Computed values

HSE predicts that Y2ScIn3Se6 [C2/m, monoclinic] has a calculated widest gap near the Fermi level of 1.010 eV and a calculated gap between filled and empty levels of 1.010 eV.
evGW0@r²SCAN gives wurtzite AlN [P63mc] a calculated widest gap near the Fermi level of 6.290 eV and a calculated gap between filled and empty levels of 6.290 eV. Experimentally, it has a band gap of 6.2 eV (2H, 300 K).